First-principles data

TaTiRu3Co3 (P4mm) | PET-OMat-S (machine-learned potential) (remark: without LO-TO splitting) | highest-frequency Γ mode without LO–TO splitting 240 cm^-1
NiAs-type MgTe (P63/mmc) | r2SCAN meta-GGA (remark: without LO-TO splitting) | highest-frequency Γ mode without LO–TO splitting 307 cm^-1
CaTiO2Te (P3m1), under +6.75% shear between [0001] and [1-100] | SevenNet-0 (machine-learned potential) (remark: without LO-TO splitting) | highest-frequency Γ mode without LO–TO splitting 530 cm^-1
α-titanium, biaxially strained by +2.4% in the (0001) plane, cell otherwise fixed | PET-MAD-S 1.6 (machine-learned potential) (remark: without LO-TO splitting) | highest-frequency Γ mode without LO–TO splitting 178 cm^-1